## rhombohedral Ag2 Ba4 Ga1 in R-3m
r²SCAN results
average Bader charge of Ba: 1.05 e
average Bader charge of Ag: -1.39 e
average Bader charge of Ga: -1.43 e

## cubic Au1 Bi1 Ca1 Sr1 in F-43m
r²SCAN+rVV10 results
average Bader charge of Sr: 1.37 e
average Bader charge of Ca: 1.41 e
average Bader charge of Au: -1.22 e
average Bader charge of Bi: -1.55 e

## hexagonal Bi5 Ce3 Mn1 in P63/mcm
r²SCAN+rVV10 results
average Bader charge of Ce: 1.38 e
average Bader charge of Mn: 0.66 e
average Bader charge of Bi: -0.96 e

## tetragonal Hf5 In2 Mo1 in I4/mmm
r²SCAN results
average Bader charge of Hf: 0.68 e
average Bader charge of Mo: -1.37 e
average Bader charge of In: -1.01 e

## Rh2NiSb in Pmmn
r²SCAN results
average Bader charge of Rh: -0.42 e
average Bader charge of Ni: 0.21 e
average Bader charge of Sb: 0.62 e

## Ba2AsSe4 in P21/m
r²SCAN+rVV10 results
average Bader charge of Ba: 1.47 e
average Bader charge of As: 0.49 e
average Bader charge of Se: -0.86 e

## orthorhombic Ag1 Nb1 Rb2 S4 in Fddd
r²SCAN+rVV10 results
average Bader charge of Rb: 0.84 e
average Bader charge of Ag: 0.32 e
average Bader charge of Nb: 1.86 e
average Bader charge of S: -0.96 e

## tetragonal Hf1 Mn1 N2 in I41/amd
r²SCAN results
average Bader charge of Mn: 1.32 e
average Bader charge of Hf: 2.37 e
average Bader charge of N: -1.85 e

## rhombohedral Cu3 Ni1 in R-3m
r²SCAN results
average Bader charge of Ni: -0.05 e
average Bader charge of Cu: 0.02 e

## rhombohedral Ag8 Ca1 Te6 in R-3
r²SCAN+rVV10 results
average Bader charge of Ag: 0.12 e
average Bader charge of Ca: 1.42 e
average Bader charge of Te: -0.39 e

## orthorhombic Nb12 Sn1 Zn3 in Pmmm
r²SCAN results
average Bader charge of Nb: 0.27 e
average Bader charge of Zn: -0.74 e
average Bader charge of Sn: -1.02 e

## rhombohedral Ac1 Co1 H6 in R-3m
r²SCAN results
average Bader charge of Ac: 2.15 e
average Bader charge of Co: 0.37 e
average Bader charge of H: -0.42 e